Formula	Case	Method	Remark	Result
amorphous GaZnO_x (Ga/Zn = 1/5)	O atom (bonded to 4 Zn; 3.14 Å from the defect) at an O vacancy (charge 0; the missing O was bonded to 1 Ga and 2 Zn; nearest metals Ga at 1.5 Å, Zn at 1.5 Å, Zn at 1.8 Å, Ga at 3.1 Å and Zn at 3.2 Å)	r2SCAN meta-GGA	not checked against measurements; a learned potential made the glass; with the core hole its sign may differ	O 1s binding energy shift in the initial-state approximation, relative to the O mean in the pristine film 0.54 eV; O 1s binding energy shift without final-state effects, relative to the same atom in the absence of the defect -0.14 eV
amorphous InZnO_x (In/Zn = 1/1)	O vacancy holding two H (charge 0)	r2SCAN meta-GGA	not checked against measurements; a learned potential made the glass; with the core hole its sign may differ; some sites aren't minima in HSE06; some sites include a lasting rearrangement of the glass	initial-state O 1s ⟨E_B(with defect) − E_B(without defect)⟩ over the same O atoms within 4 Å of the defect (average of 7 sites) -0.02 eV; lowest of 7 per-site averages of the initial-state O 1s XPS binding energy shift for oxygen within 4 Å of the defect, with respect to the same atoms in its absence -0.16 eV; O 1s core-level shift ΔE_B in the initial-state approximation, averaged over all O within 4 Å of the defect and referenced to those atoms without the defect (highest value among 7 sites) 0.12 eV; spread (1σ) of the initial-state O 1s BE shift among 7 sites, each the average over O atoms within 4 Å of the defect, relative to the same atoms in the defect-free structure 0.09 eV
In-Ga-Zn oxide (amorphous, 2:3:1 metal atomic ratio)	O atom (bonded to 1 In, 1 Ga and 1 Zn; to 2 In, 1 Ga and 1 Zn without the defect; 2.81 Å from the defect) at an O vacancy holding two H (charge 0; as two H on metals; the missing O was bonded to 1 In and 2 Ga; nearest metals Ga at 2.0 Å, In at 2.1 Å, Ga at 2.5 Å, In at 3.0 Å and Ga at 3.4 Å)	r2SCAN meta-GGA	not checked against measurements; a learned potential made the glass; with the core hole its sign may differ	O 1s binding energy shift in the initial-state approximation, relative to the O mean in the pristine film -0.20 eV; O 1s binding energy shift without final-state effects, relative to the same atom in the absence of the defect -0.20 eV
amorphous Ga₂O₃	O atom (bonded to 3 Ga; to 4 Ga without the defect; 1.97 Å from the defect) at an O vacancy (charge +2; the missing O was bonded to 3 Ga; nearest metals Ga at 1.9 Å, Ga at 1.9 Å, Ga at 2.0 Å, Ga at 3.1 Å and Ga at 3.2 Å)	r2SCAN meta-GGA	not checked against measurements; a learned potential made the glass; without the cell's charged background, about 0.2 eV higher per unit of positive charge; with the core hole its sign may differ	O 1s binding energy shift in the initial-state approximation, relative to the O mean in the pristine film -0.14 eV; O 1s binding energy shift without final-state effects, relative to the same atom in the absence of the defect 0.06 eV
amorphous GaZnO_x (Ga/Zn = 2/1)	O atom (bonded to 2 Ga and 1 Zn; 2.34 Å from the defect) at interstitial H (charge +1; as a hydroxyl; nearest metals Zn at 2.4 Å, Ga at 2.4 Å, Ga at 2.6 Å, Zn at 2.6 Å and Ga at 2.8 Å)	r2SCAN meta-GGA	not checked against measurements; a learned potential made the glass; includes a lasting rearrangement of the glass; without the cell's charged background, about 0.2 eV higher per unit of positive charge; with the core hole its sign may differ	O 1s binding energy shift in the initial-state approximation, relative to the O mean in the pristine film 0.42 eV; O 1s binding energy shift without final-state effects, relative to the same atom in the absence of the defect 0.01 eV
amorphous InGaO_x (In/Ga = 1/2)	O atom (of a hydroxyl; neighbours Ga at 1.87 Å (which has 4 O), Ga at 2.20 Å (5 O), Ga at 2.31 Å (5 O); H at 1.008 Å; 1.01 Å from the defect) at interstitial H (charge +1; as a hydroxyl; nearest metals Ga at 2.2 Å, Ga at 2.4 Å, Ga at 2.7 Å, Ga at 2.7 Å and Ga at 2.8 Å)	r2SCAN meta-GGA	not checked against measurements; a learned potential made the glass; includes a lasting rearrangement of the glass; without the cell's charged background, about 0.2 eV higher per unit of positive charge; with the core hole its sign may differ	O 1s binding energy shift in the initial-state approximation, relative to the O mean in the pristine film 0.61 eV; O 1s binding energy shift without final-state effects, relative to the same atom in the absence of the defect 0.45 eV
amorphous In-Ga-Zn oxide (In:Ga:Zn = 3:2:1)	O atom (bonded to 2 In and 2 Ga; 2.72 Å from the defect) at an O vacancy (charge 0; the missing O was bonded to 1 In, 1 Ga and 2 Zn; nearest metals In at 1.7 Å, Zn at 1.9 Å, Zn at 2.2 Å, Ga at 2.6 Å and In at 3.6 Å)	r2SCAN meta-GGA	not checked against measurements; a learned potential made the glass; includes a lasting rearrangement of the glass; with the core hole its sign may differ	O 1s binding energy shift in the initial-state approximation, relative to the O mean in the pristine film 0.35 eV; O 1s binding energy shift without final-state effects, relative to the same atom in the absence of the defect 0.11 eV
amorphous In-Ga-Zn oxide (In:Ga:Zn = 10:1:1)	O atom (bonded to 3 In; 2.89 Å from the defect) at interstitial H (charge +1; as a hydroxyl; nearest metals In at 2.4 Å, In at 2.6 Å, In at 2.7 Å, In at 2.8 Å and In at 3.1 Å)	r2SCAN meta-GGA	not checked against measurements; a learned potential made the glass; without the cell's charged background, about 0.2 eV higher per unit of positive charge; with the core hole its sign may differ	O 1s binding energy shift in the initial-state approximation, relative to the O mean in the pristine film 0.34 eV; O 1s binding energy shift without final-state effects, relative to the same atom in the absence of the defect 0.14 eV